Calculated properties

HfSiO4 in the amorphous state, reaction Si-O + NH3 → Si-NH2 + H-O of one molecule with one Si-O bond, at one 1.59 Å bond picked for a low product, with the attacked Si bonded to 4 O, and the leaving O to 1 Si and 1 Hf at an angle of 103° to the bond, with the molecule beside it, before it reacts by r²SCAN+rVV10 (remark: a learned potential made the glass) → r(Si_attacked–O_leaving) 1.66 Å, Si–N distance (attacked atom to the molecule's N) 1.94 Å, distance between the attacking molecule's nitrogen and the transferring hydrogen 1.02 Å, O(leaving)–H(transferred) distance 2.38 Å
SiO2 (amorphous, low density), reaction Si-O + HCl → Si-Cl + H-O of one molecule with one Si-O bond, precursor state, intact molecule beside a representative 1.62 Å bond in a 123° Si–O–Si bridge, target Si bound to 4 O, departing O to 2 Si by r²SCAN+rVV10 (remark: the glass is a bond-switching model) → r(Si_attacked–O_leaving) 1.63 Å, Si–Cl distance (attacked atom to the molecule's Cl) 4.07 Å, distance between the attacking molecule's chlorine and the transferring hydrogen 1.29 Å, O(leaving)–H(transferred) distance 2.05 Å